First-principles data

hybrid DFT (HSE06) run on Ca2Cu4AlGe3 [C222], Mn substituting for Cu (site 3 of 3), 1 in 12 finished: mean density of states in a window of roughly ±0.4 eV centred on EF = 0.326 states/eV per atom, degree of spin polarisation around EF = 0.00 %, maximum local spin moment = 4.159 μB
HSE12s run on SrPdAuGa2 [Cmme], Pt replacing Pd (PtPd), 1 out of 6 finished: mean density of states in a window of roughly ±0.4 eV centred on EF = 0.417 states/eV per atom
vdW-DF3-opt2 run on YRhAl5 [P4/mmm], neutral Al vacancy (VAl) (12-fold site), 56-atom simulation cell finished: mean density of states in a window of roughly ±0.4 eV centred on EF = 0.296 states/eV per atom
optB88-vdW run on (110) Mg2Sc2Pd surface [I4/mmm], d_slab = 9.2 Å finished: vacuum work function = 2.92 eV
r²SCAN+SOC run on BaLa3 [P4/mmm], (110) surface, 10.5 Å film finished: vacuum work function = 2.44 eV
r²SCAN+SOC run on BaAg2In2 [Cmme], Cs replacing Ba (CsBa), 1 out of 6 finished: mean density of states in a window of roughly ±0.4 eV centred on EF = 0.561 states/eV per atom
WC run on TaW4 [I4/m], neutral W vacancy (VW), 25-atom simulation cell finished: mean density of states in a window of roughly ±0.4 eV centred on EF = 0.551 states/eV per atom
optPBE-vdW run on BaCuGe3, (100)-oriented film, ~9 Å thick, indexed on the ordered crystal's axes, outermost Cu replaced by Ag finished: calculated band gap Eg = 0.00 eV
DFT (r2SCAN) run on (110) InNbO4 surface [C2/m], d_slab = 11.1 Å finished: surface formation energy = 0.76 J m-2
DFT (r2SCAN) run on (001) HfGaAl surface [P4/nmm], d_slab = 20.9 Å finished: surface formation energy = 1.65 J m-2
DFT (r2SCAN) run on InGa2AlSb4 [P-4m2], Zn substituting for In, 1 in 4 finished: lattice parameter a = 4.380 Å, c-axis length = 12.52 Å, mean distance between the dopant and its 4 nearest neighbours = 2.632 Å, lattice volume change on a per-atom basis = -1.626 %
HSE06+D3(BJ) run on InAlSe3 [R3m], two-dimensional crystal, layer number N = 1 finished: calculated band gap Eg = 1.67 eV
DFT (PBEsol) run on (100) W4Mn surface [I4/m], d_slab = 6.9 Å finished: net magnetization = 0.00 μB per atom
HSEsol run on (110) Nb2Mo2CN3 surface [P2/m], d_slab = 12.7 Å finished: calculated band gap Eg = 0.00 eV
DFT (PBEsol) run on (110) Nb4Ru surface [C2/m], d_slab = 12.7 Å finished: vacuum work function = 4.13 eV
HISS+SOC run on (110) Cs2TiF6 surface [Fm-3m], d_slab = 12.7 Å finished: electron affinity = 2.43 eV